First-principles data

With r2SCAN+rVV10, we obtain for the reaction N(surface) + 2 H2O(g) → 2 O(surface) + NH3(g) + 1/2 H2(g) on ZrN(100), initially unterminated, after 9.5 N/nm² were exchanged for 2 O each (0.84 nm² cell) (remark: not checked against measurements; a rebuilt layer, which a real surface needn't reach; the slab may be too thin) a mean reaction energy (from zero up to this coverage) of -3.05 eV and a mean reaction energy (from 7.2 per nm² up to this coverage) of -3.18 eV.

With rev-vdW-DF2//r2SCAN+rVV10, we obtain for the reaction O-Ta(NMe2)4* + N2H4 → O-Ta(NMe2)3(NHNH2)* + HNMe2 (co-reactant's ligand exchange; following O-H* + Ta(NMe2)5 → O-Ta(NMe2)4* + HNMe2; the grafted Ta is bonded to one O of the surface) on α-cristobalite SiO₂(101) surface with 4.9 single silanol groups/nm² (1.63 nm² cell) (remark: not checked against measurements) an adsorption energy before reaction (negative if bound) of -0.67 eV, a reaction energy (from the separated reactants to the separated products) of -0.21 eV, a reaction energy (from the separated reactants to the separated products, at the best site found) of -0.52 eV, a reaction energy (from the separated reactants to the adsorbed products, before desorption) of -1.20 eV and a desorption energy of the gaseous product of 0.99 eV.

Calculations on the etch step (*Ge)2(*GeH)GeF + F2(g) → (*Ge)(*GeH)GeF2 + *GeF (F2 breaking the Ge-Ge back bond) on Ge(100)-(2×1):H with one H per dimer atom (1.28 nm² cell) with r2SCAN+rVV10 (remark: not checked against measurements) yield a reaction energy (from the separated reactants to the product) of -5.99 eV.

With HSE06, we obtain for Cu at the Hf position in CdI2-type HfS₂ (remark: a further charge may be stable; this method missed its lab check) a highest stable charge of 1 e.

Calculations on SiICH₂CHCH₂* → SiCH₂CHCH₂* + I* on Co/Si-terminated CoSi₂(110) with harmonic transition-state theory on optB88-vdW//rev-vdW-DF2 (remark: the same calculation in rev-vdW-DF2 missed its lab check on barriers) yield a log10 of the backward rate constant in s⁻¹ (300 °C, per site at unit coverages) of 7.4.

With DD-r2SCAN, we obtain for C at the O position in hexagonal La₂O₃ (space group P3̄m1, No. 164) (net spin 2 μB at charge 0 and 1 μB at charge -1) (remark: such values missed their lab check) a vertical emission energy if radiative (electron capture at charge 0) of 1.71 eV and a vertical photoionization energy (electron release from charge -1) of 3.23 eV.

Calculations on cleavage through a sheet of Ir on Ru sites in the (0001) plane of Ru (space group P63/mmc) (3.95 Ir per nm² or 1 per 4 primitive cells of the plane, neutral cell, cut between atomic planes 2.13 Å apart) with r2SCAN yield a traction (at a rigid opening of 0.25 Å) of 32.8 GPa, a traction (at a rigid opening of 0.45 Å) of 39.0 GPa, a traction (at a rigid opening of 0.51 Å) of 39.2 GPa, a traction (at a rigid opening of 0.65 Å) of 38.3 GPa, a traction (at a rigid opening of 0.9 Å) of 33.6 GPa and a traction (at a rigid opening of 1.4 Å) of 21.0 GPa.

Calculations on an O vacancy with added F near the interface of amorphous Al2O3 on monolayer MoS2 (1.5 Å into the amorphous Al2O3 from interface 1) with r2SCAN+rVV10 (remark: one site in one model; not checked against measurements) yield a binding energy (positive if bound) relative to a free F atom (charge +1 before and after) of 7.67 eV.

Calculations on Pb (single atom) / free-standing pristine 1L 1T-PtS₂ with HSE06+rVV10 on r2SCAN+rVV10 geometries (remark: not checked against measurements) yield a barrier to pass through the sheet from where it lands of 3.65 eV.

Calculations on substitutional N on an O site with added H near the amorphous Al₂O₃/amorphous In₃GaZn₂O₈ interface (6.9 Å into the amorphous In3GaZn2O8 from interface 1) with HSE06 (remark: one site in one model; includes a wider rearrangement of the stack; an unsure charge correction; its depth differs with its charge; not checked against measurements) yield a binding energy (positive if bound) relative to a free H atom (charge +5 before and after) of 3.95 eV, a binding energy (positive if bound) relative to a free H atom (Fermi level at the VBM of amorphous In3GaZn2O8) of 5.55 eV and a binding energy (positive if bound) relative to a free H atom (Fermi level at mid-gap of amorphous In3GaZn2O8) of 4.42 eV.

Calculations on V_Au migration in Au (space group Fm3̄m, No. 225) (self-diffusion) with r2SCAN yield a relaxation volume (in the lowest state) of -6.8 Å³ and a relaxation volume (at the transition state) of -3.6 Å³.

Calculations on S at the C position paired with interstitial C in 4H-SiC (space group P6₃mc, No. 186) (4H polytype, charge +1, spin 1/2, on the hexagonal site of C, about C1 symmetry, nucleus: Si with 4 C at 1.86 to 1.89 Å, 2.25 Å from the atom with the most spin) with HSE06 yield a net spin on the atom (in its Voronoi cell) of 0.030 electrons, a net s spin on the atom (in its PAW sphere) of 0.003 electrons, a net p spin on the atom (in its PAW sphere) of -0.001 electrons and a net d spin on the atom (in its PAW sphere) of 0.014 electrons.

With HISS, we obtain for a complex of one oxygen vacancy and 2 hydrogen atoms near the interface of amorphous Al₂O₃ with the β-Ga₂O₃(2̄01) substrate (3.1 Å into the amorphous Al2O3 from interface 1) (remark: one site in one model; the passivant doesn't stay bonded at the defect; its depth differs with its charge; the same calculation in HSE06 missed its lab check) a transition level above valence band of β-Ga2O3 (+4/+2) of 3.77 eV.

With rev-vdW-DF2, we obtain for an ordered monolayer of the carboxylic acid C13H26O2 (R-COOH → RCOO* + ½ H2, R = dodecyl) on bare Cu(110) (5.58 molecules per nm², 1 per cell) (remark: this kind of calculation missed its lab check; such tilts were far too large) a tilt of the tails from the surface normal of 22 degrees.

Calculations on interstitial O at the P core of the 30° Shockley partial in indium phosphide (InP) (space group F4̄3m, No. 216) (Burgers vector 1/6⟨112⟩, line along ⟨110⟩, glide plane (111), core structure: glide set, with its core atoms paired along the line, one defect per 16.7 Å of line) with r2SCAN (remark: this method missed its lab check in Si) yield a binding energy to the dislocation (positive if they attract, Fermi level 0.49 eV above the valence band) of 0.88 eV and a binding energy to the dislocation (positive if they attract, Fermi level 0.99 eV above the valence band) of 1.29 eV.

With r2SCAN+rVV10, we obtain for an unsupported 8-cation-layer (101) slab cleaved from ferroelectric o-HfO₂ (Pca21) (polar axis c, with 1 HCl taken up on each face per 36 Å² cell) (remark: not checked against measurements; includes the effect of the field from its faces' net charge; the bare film is only metastable; it may have no barrier to the lower form; only metastable) an energy change from the bare film (per HCl taken up, negative if favorable) of -2.942 eV.